PBEsol predicts that monoclinic GeN<sub>2</sub>OSi (space group Cm, No. 8) (+1% biaxial strain in the (001) plane) has a CBM effective mass of 0.45 m₀. r²SCAN gives monoclinic InGa<sub>3</sub>Al<sub>2</sub>N<sub>6</sub> (indium gallium aluminum nitride) (space group Pm, No. 6) a CBM effective mass of 0.20 m₀. vdW-DF-C09 predicts that anti-PbCl2-type dicesium sulfide has a CBM effective mass of 0.29 m₀.